DFT results

amorphous SiO2 surface bearing 4.1 OH groups per nm², isopropanol adsorbed, surface cell area 1.45 nm² by transition-state theory on rev-vdW-DF2//r2SCAN+rVV10 (remark: not checked against measurements; one patch of a glass that a learned potential made; the slab has a lower form) => Arrhenius activation energy of molecular desorption at 250 °C 0.95 eV, log10 of the rate constant for non-dissociative desorption in s⁻¹ at 150 °C 5.9, log10 of the rate constant for non-dissociative desorption in s⁻¹ at 250 °C 8.1, log10 of the rate constant for non-dissociative desorption in s⁻¹ at 350 °C 9.6, log10 of the rate constant for non-dissociative desorption in s⁻¹ at 450 °C 10.6
amorphous Si3N4, surface groups: 4.3 NH2/nm² + 4.3 NH/nm², Mo(CO)6 adsorbed, surface cell area 1.16 nm² by transition-state theory on optB88-vdW//r2SCAN+rVV10 (remark: not checked against measurements; one patch of a glass that a learned potential made; the slab has a lower form) => Arrhenius activation energy of molecular desorption at 250 °C 0.51 eV, log10 of the rate constant for non-dissociative desorption in s⁻¹ at 150 °C 10.7, log10 of the rate constant for non-dissociative desorption in s⁻¹ at 250 °C 11.9, log10 of the rate constant for non-dissociative desorption in s⁻¹ at 350 °C 12.7
clean W(110), HfCl4 adsorbed on a full inhibitor layer of trichloro(propyl)silane (bound by Si(nPr)Cl3 → SiC3H7* + 3 Cl*; 1.3 per nm²), less one molecule per cell,, surface cell area 1.48 nm² by transition-state theory on r2SCAN+rVV10 (remark: not checked against measurements; with estimated vibrations) => Arrhenius activation energy of molecular desorption at 250 °C 3.01 eV, log10(A_des / s⁻¹) for molecular desorption at 250 °C 18.3, log10 of the rate constant for non-dissociative desorption in s⁻¹ at 150 °C -17.6, log10 of the rate constant for non-dissociative desorption in s⁻¹ at 250 °C -10.7, log10 of the rate constant for non-dissociative desorption in s⁻¹ at 350 °C -6.0
amorphous Al2O3 with 7.2 OH per nm², dicarbonyl(methylcyclopentadienyl)(nitrosyl)molybdenum adsorbed on a full inhibitor layer of (dimethylamino)trimethylsilane (bound by SiMe3(NMe2) + H* → SiC3H9* + C2H7N; 2.7 per nm²), 1.11 nm² cell by transition-state theory on r2SCAN+rVV10 (remark: not checked against measurements; one patch of a glass that a learned potential made; the slab has a lower form; with estimated vibrations) => Arrhenius activation energy of molecular desorption at 250 °C 0.65 eV, log10(A_des / s⁻¹) for molecular desorption at 250 °C 17.9, log10 of the rate constant for non-dissociative desorption in s⁻¹ at 150 °C 10.2, log10 of the rate constant for non-dissociative desorption in s⁻¹ at 250 °C 11.7, log10 of the rate constant for non-dissociative desorption in s⁻¹ at 350 °C 12.6
TiN(111), with a full layer of O in the places of the next N, and H on one O in three, aniline adsorbed, 0.93 nm² cell by transition-state theory on rev-vdW-DF2//r2SCAN+rVV10 (remark: not checked against measurements) => Arrhenius activation energy of molecular desorption at 250 °C 0.76 eV, log10 of the rate constant for non-dissociative desorption in s⁻¹ at 150 °C 8.2, log10 of the rate constant for non-dissociative desorption in s⁻¹ at 250 °C 9.9, log10 of the rate constant for non-dissociative desorption in s⁻¹ at 350 °C 11.1, log10 of the rate constant for non-dissociative desorption in s⁻¹ at 450 °C 11.9
amorphous HfO2 surface bearing 6.7 OH groups per nm², MoO2Cl2 adsorbed on a full inhibitor layer of trimethoxy(propyl)silane (bound by Si(nPr)(OMe)3 + H* → SiC5H13O2* + CH4O; 2.5 per nm²), less one molecule per cell,, surface cell area 1.19 nm² by transition-state theory on HSE06-D3(BJ)//r2SCAN+rVV10 (remark: not checked against measurements; one patch of a glass that a learned potential made; with estimated vibrations) => Arrhenius activation energy of molecular desorption at 400 °C 1.64 eV, log10 of the rate constant for non-dissociative desorption in s⁻¹ at 250 °C 1.3, log10 of the rate constant for non-dissociative desorption in s⁻¹ at 400 °C 4.9, log10 of the rate constant for non-dissociative desorption in s⁻¹ at 550 °C 7.1
clean Ru(0001), bis(diethylamino)silane adsorbed on a full inhibitor layer of aniline (bound by aniline → C6H6N* + ½ H2; 1.9 per nm²), surface cell area 1.57 nm² by transition-state theory on optB88-vdW//r2SCAN+rVV10 (remark: not checked against measurements; with estimated vibrations) => Arrhenius activation energy of molecular desorption at 250 °C 1.98 eV, log10 of the rate constant for non-dissociative desorption in s⁻¹ at 150 °C -3.1, log10 of the rate constant for non-dissociative desorption in s⁻¹ at 250 °C 1.5, log10 of the rate constant for non-dissociative desorption in s⁻¹ at 350 °C 4.5
bare Mo(110), MoOCl4 adsorbed on a full inhibitor layer of butanethiol (bound by BuSH → C4H9S* + ½ H2; 5.9 per nm²), 1.54 nm² cell by transition-state theory on optB88-vdW//r2SCAN+rVV10 (remark: not checked against measurements; each molecule is taken to wait as the bound ion; it binds more strongly between the inhibitors; the adsorbed precursor is ionized, so this holds only at about one per cell; with estimated vibrations) => Arrhenius activation energy of molecular desorption at 400 °C 1.68 eV, log10 of the rate constant for non-dissociative desorption in s⁻¹ at 250 °C 0.3, log10 of the rate constant for non-dissociative desorption in s⁻¹ at 400 °C 4.0, log10 of the rate constant for non-dissociative desorption in s⁻¹ at 550 °C 6.3